First-principles data

* rhombohedral SrPdBr6 (#166): SOGGA11-X calculated band gap 2.82 eV
* monoclinic CsRb2Ir3S6 (#8), biaxially strained by +1% in the (001) plane: optB86b-vdW calculated band gap 1.21 eV